DFT results

At the r2SCAN+SOC level, intermetallic BaCdIn3 (No. 119) (-2% [100] uniaxial strain) shows a density of states within about 0.2 eV of the Fermi level of 0.285 states/eV per atom.